* SrZrN₂ (R3̄m): GGA-PBEsol ΔEf -1.46 eV per atom
* Rb₄KH₅ (R3̄m), -2% biaxial strain in the (0001) plane: LDA E_strain 1.856 meV per atom, mean biaxial stress (tension positive) -0.626 GPa
* K2TlGaSe6 (Cm): HSE theoretical smallest valence-to-conduction band gap at the same k-point 0.755 eV
* Ba2LaRuO6 (R-3), -1.5% biaxial strain in the (0001) plane: HSE (remark: not the ground state) a-axis lattice constant 5.970 Å, lattice constant c 14.94 Å, ρ 6.597 g/cm^3, mean nearest-neighbour distance 2.142 Å, shortest Ba–neighbor distance in the first coordination shell 2.748 Å, maximum first-shell bond length around barium 3.087 Å
* CuNiO2 (C2/m), +1% biaxial strain in the (001) plane, other dimensions held: r²SCAN (remark: doubtful) net magnetization 0.25 Bohr magnetons per atom
* Sc₂Ti₄O₁₁ (C2/m): r²SCAN V/N 11.8 A^3/atom
* HgGeF₆ (R3̄): PBEsol+D3 (remark: without LO-TO splitting) highest optical phonon frequency at Γ 587 cm^-1
* LaGd₂In₃ (P4/mmm): r²SCAN C13 48.47 GPa, C33 91.11 GPa, C44 49.39 GPa, max. atomic spin moment ms 7.388 μ_B, Poisson's ratio (Hill) 0.262, polycrystalline longitudinal sound velocity 3.438 km/s
* RbAsS₂ (Cc), +2% biaxial strain in the (010) plane, other dimensions held: SCAN+rVV10 E_strain 3.290 meV per atom, mean biaxial stress (tension positive) 0.878 GPa
* β-Sn (I41/amd), +1.5% uniaxial strain along [110]: GGA-PBEsol bulk resistivity at room temperature 10.0 μΩ-cm; vs measured: unstrained Sn (I41/amd): resistivity = 11.5 μΩ cm (293 K, bulk)
* Cd₂HgZnS₄ (P4̄m2): LDA lowest zone-center optical phonon frequency (negative if imaginary) 26.03 cm^-1
* Ca₄B₂O₆BrCl (P3m1): HLE16 electron effective mass m* 1.82 m_0